Sr2AgAuCu2Si4 in C222 by PBEsol → vL (polycrystal) 4.977 km/s, transverse acoustic velocity vT in polycrystalline form 2.813 km/s, elastic Debye temperature θD 354.3 K
YScBi2O8 in P2 by HSE06 → computed band gap 2.7 eV